{"compound": "Cr2SnSeO8", "space_group": "Cmmm", "system": "temperature: 300", "method": "HSE06", "relative weight of the four-phonon channel in the scattering of phonons that carry heat, from HSE06-based Boltzmann transport at 300 K [%]": 4.0, "cutoff MFP giving half of the total lattice thermal conductivity at 300 K by the BTE with the HSE06 hybrid functional [nm]": 94.1}
{"compound": "Cr₅(PO₄)₄", "space_group": "P-1", "system": "temperature: 300", "method": "HSE06", "relative weight of the four-phonon channel in the scattering of phonons that carry heat, from HSE06-based Boltzmann transport at 300 K [%]": 15.9, "cutoff MFP giving half of the total lattice thermal conductivity at 300 K by the BTE with the HSE06 hybrid functional [nm]": 34.2}
{"compound": "Gd₃CuO₆", "space_group": "P-1", "system": "temperature: 300", "method": "HSE06", "relative weight of the four-phonon channel in the scattering of phonons that carry heat, from HSE06-based Boltzmann transport at 300 K [%]": 15.8, "cutoff MFP giving half of the total lattice thermal conductivity at 300 K by the BTE with the HSE06 hybrid functional [nm]": 19.1}
{"compound": "CaGaP", "space_group": "Cmcm", "system": "temperature: 300, grain: 20", "method": "HSE06", "relative weight of the four-phonon channel in the scattering of phonons that carry heat, from HSE06-based Boltzmann transport at 300 K [%]": 4.5, "cutoff MFP giving half of the total lattice thermal conductivity at 300 K by the BTE with the HSE06 hybrid functional [nm]": 32.8}
{"compound": "Gd₂SnI₂", "space_group": "P-3m1", "system": "temperature: 300", "method": "HSE06+D3", "relative weight of the four-phonon channel in the scattering of phonons that carry heat, from HSE06-based Boltzmann transport at 300 K [%]": 10.6, "cutoff MFP giving half of the total lattice thermal conductivity at 300 K by the BTE with the HSE06 hybrid functional [nm]": 28.3}
{"compound": "Sr2CuTeO6", "space_group": "I4/m", "system": "temperature: 300", "method": "HSE06", "relative weight of the four-phonon channel in the scattering of phonons that carry heat, from HSE06-based Boltzmann transport at 300 K [%]": 19.1, "cutoff MFP giving half of the total lattice thermal conductivity at 300 K by the BTE with the HSE06 hybrid functional [nm]": 6.3}
{"compound": "BiMg2MnO6", "space_group": "P1", "system": "temperature: 300", "method": "HSE06", "relative weight of the four-phonon channel in the scattering of phonons that carry heat, from HSE06-based Boltzmann transport at 300 K [%]": 5.0, "cutoff MFP giving half of the total lattice thermal conductivity at 300 K by the BTE with the HSE06 hybrid functional [nm]": 62.1}
{"compound": "MoBr₃ (molybdenum tribromide)", "space_group": "P6₃/mcm", "system": "temperature: 300", "method": "HSE06+D3", "relative weight of the four-phonon channel in the scattering of phonons that carry heat, from HSE06-based Boltzmann transport at 300 K [%]": 30.9, "cutoff MFP giving half of the total lattice thermal conductivity at 300 K by the BTE with the HSE06 hybrid functional [nm]": 9.2}
{"compound": "SrZnFe(PO₄)₂", "space_group": "P-1", "system": "temperature: 300", "method": "HSE06", "relative weight of the four-phonon channel in the scattering of phonons that carry heat, from HSE06-based Boltzmann transport at 300 K [%]": 7.6, "cutoff MFP giving half of the total lattice thermal conductivity at 300 K by the BTE with the HSE06 hybrid functional [nm]": 21.3}
{"compound": "CuGeAsTe", "space_group": "Pmn2₁", "system": "temperature: 300", "method": "HSE06", "relative weight of the four-phonon channel in the scattering of phonons that carry heat, from HSE06-based Boltzmann transport at 300 K [%]": 12.3, "cutoff MFP giving half of the total lattice thermal conductivity at 300 K by the BTE with the HSE06 hybrid functional [nm]": 104.0}
{"compound": "Ti₂VO₄", "space_group": "C2/m", "system": "temperature: 300", "method": "HSE06", "relative weight of the four-phonon channel in the scattering of phonons that carry heat, from HSE06-based Boltzmann transport at 300 K [%]": 3.4, "cutoff MFP giving half of the total lattice thermal conductivity at 300 K by the BTE with the HSE06 hybrid functional [nm]": 40.4}
{"compound": "Ca₂ZnAsN", "space_group": "Fmmm", "system": "temperature: 300, grain: 50", "method": "HSE06", "relative weight of the four-phonon channel in the scattering of phonons that carry heat, from HSE06-based Boltzmann transport at 300 K [%]": 19.8, "cutoff MFP giving half of the total lattice thermal conductivity at 300 K by the BTE with the HSE06 hybrid functional [nm]": 3.9, "ratio of polycrystalline to single-crystal lattice thermal conductivity for 50 nm grains at 300 K in HSE06 [%]": 81.4}